transition-state theory on optB88-vdW//r2SCAN+rVV10 predicts that (1-ethyl-1,4-cyclohexadiene)(ethylbenzene)ruthenium adsorbed on a full inhibitor layer of acetylacetone (enol) (bound by Hacac → C5H7O2* + ½ H2; 2.5 per nm²), less one molecule per cell, on clean Ru(0001) surface (1.57 nm² supercell, gas pressure 10 Pa) (remark: not checked against measurements; with estimated vibrations) has a common logarithm of the fraction of sites occupied by the intact molecule at equilibrium at 250 °C, disregarding reactions of -3.1.

transition-state theory on optB88-vdW//r2SCAN+rVV10 predicts that WOCl4 adsorbed on amorphous Al2O3 with 7.2 OH per nm² (1.11 nm² cell, gas at 10 Pa) (remark: not checked against measurements; includes a surface proton's move; one patch of a glass that a learned potential made; the slab has a lower form) has a common logarithm of the fraction of sites occupied by the intact molecule at equilibrium at 250 °C, disregarding reactions of -0.1.

transition-state theory on r2SCAN+rVV10 gives Mo(CO)6 adsorbed on a full inhibitor layer of bis(dimethylamino)dimethylsilane (bound by SiMe2(NMe2)2 → SiC4H12N* + C2H6N*; 1.3 per nm²), less one molecule per cell, on clean W(110) surface (1.48 nm² supercell, gas pressure 10 Pa) (remark: not checked against measurements; the adsorbed molecule has taken so much charge that it has all but reacted; with estimated vibrations) a common logarithm of the fraction of sites occupied by the intact molecule at equilibrium at 250 °C, disregarding reactions of 0.0.

transition-state theory on r2SCAN+rVV10 predicts that HfI4 adsorbed on AlN(0001) surface terminated by NH$_2$ on three quarters of the top Al and by NH$_3$ on the remaining quarter (1.00 nm² supercell, gas pressure 10 Pa) (remark: not checked against measurements; the polar slab has an unscreened field) has a common logarithm of the fraction of sites occupied by the intact molecule at equilibrium at 250 °C, disregarding reactions of -0.5.

transition-state theory on optB88-vdW//r2SCAN+rVV10 predicts that tricarbonyl(trimethylenemethane)ruthenium adsorbed on a full inhibitor layer of bis(dimethylamino)dimethylsilane (bound by SiMe2(NMe2)2 → SiC6H17N2* + ½ H2; 2.0 per nm²), less one molecule per cell, on clean Mo(110) surface (1.54 nm² supercell, gas pressure 10 Pa) (remark: not checked against measurements; the adsorbed molecule has taken so much charge that it has all but reacted; the inhibitors move aside, over an unknown barrier; with estimated vibrations) has a common logarithm of the fraction of sites occupied by the intact molecule at equilibrium at 250 °C, disregarding reactions of 0.0.

transition-state theory on rev-vdW-DF2//r2SCAN+rVV10 predicts that tetrakis(dimethylamido)hafnium adsorbed on a full inhibitor layer of 3-hexyne (bound by hexyne → C6H9* + ½ H2; 2.7 per nm²) on clean Cu(111) surface (1.48 nm² supercell, gas pressure 10 Pa) (remark: not checked against measurements; with estimated vibrations) has a common logarithm of the fraction of sites occupied by the intact molecule at equilibrium at 250 °C, disregarding reactions of -10.7.

transition-state theory on rev-vdW-DF2//r2SCAN+rVV10 gives MoO2Cl2 adsorbed on a full inhibitor layer of tris(dimethylamino)(methyl)silane (bound by SiMe(NMe2)3 + H* → SiC5H15N2* + C2H7N; 1.4 per nm²) on amorphous SiO$_2$ surface with an OH density of 4.1 nm⁻² (1.45 nm² supercell, gas pressure 10 Pa) (remark: not checked against measurements; one patch of a glass that a learned potential made; the slab has a lower form; with estimated vibrations) a common logarithm of the fraction of sites occupied by the intact molecule at equilibrium at 400 °C, disregarding reactions of -10.7.

transition-state theory on HSE06-D3(BJ)//r2SCAN+rVV10 predicts that MoF6 adsorbed on amorphous Ta$_2$O$_5$ surface with an OH density of 4.7 nm⁻² (1.27 nm² supercell, gas pressure 10 Pa) (remark: not checked against measurements; includes a surface proton's move; one patch of a glass that a learned potential made; the slab has a lower form) has a common logarithm of the fraction of sites occupied by the intact molecule at equilibrium at 250 °C, disregarding reactions of -0.1.

transition-state theory on HSE06-D3(BJ)//r2SCAN+rVV10 predicts that tetraisopropoxohafnium adsorbed on a full inhibitor layer of acetic acid (bound by AcOH + NH2* → C2H3O2* + NH3; 4.3 per nm²) on NH$_2$/NH-terminated amorphous Si$_3$N$_4$ (4.3 NH$_2$/nm², 4.3 NH/nm²) (1.16 nm² supercell, gas pressure 10 Pa) (remark: not checked against measurements; crowded by its periodic images; one patch of a glass that a learned potential made; the slab has a lower form; with estimated vibrations) has a common logarithm of the fraction of sites occupied by the intact molecule at equilibrium at 250 °C, disregarding reactions of -10.8.

transition-state theory on rev-vdW-DF2//r2SCAN+rVV10 predicts that butanethiol adsorbed on HfO$_2$ (amorphous, bare surface) (1.19 nm² supercell, gas pressure 10 Pa) (remark: this method missed its lab check on desorption; one patch of a glass that a learned potential made) has a common logarithm of the fraction of sites occupied by the intact molecule at equilibrium at 250 °C, disregarding reactions of -0.7.

transition-state theory on optB88-vdW//r2SCAN+rVV10 gives dimethylbis(methylcyclopentadienyl)hafnium adsorbed on amorphous WO$_3$ with 4.1 OH/nm² (model of the native oxide on W) (1.46 nm² supercell, gas pressure 10 Pa) (remark: not checked against measurements; one patch of a glass that a learned potential made) a common logarithm of the fraction of sites occupied by the intact molecule at equilibrium at 250 °C, disregarding reactions of -3.4.

transition-state theory on rev-vdW-DF2//r2SCAN+rVV10 gives HfCl4 adsorbed on a full inhibitor layer of acetic acid (bound by AcOH → C2H3O2* + ½ H2; 5.6 per nm²) on clean TiN (100) facet (1.78 nm² supercell, gas pressure 10 Pa) (remark: not checked against measurements; with estimated vibrations) a common logarithm of the fraction of sites occupied by the intact molecule at equilibrium at 250 °C, disregarding reactions of -10.7.

transition-state theory on rev-vdW-DF2//r2SCAN+rVV10 gives 3-hexyne adsorbed on clean Pt(111) surface (1.07 nm² supercell, gas pressure 10 Pa) (remark: this method missed its lab check on desorption; its electronic state is in doubt) a common logarithm of the fraction of sites occupied by the intact molecule at equilibrium at 250 °C, disregarding reactions of 0.0.

transition-state theory on rev-vdW-DF2//r2SCAN+rVV10 predicts that butylphosphonic acid adsorbed on wurtzite-structure (B4) CoO(0001) with 5.7 bridging OH per nm², standing in for the native oxide of cobalt (1.40 nm² supercell, gas pressure 10 Pa) (remark: not checked against measurements; this method nearly closes the oxide's gap) has a common logarithm of the fraction of sites occupied by the intact molecule at equilibrium at 250 °C, disregarding reactions of -0.2.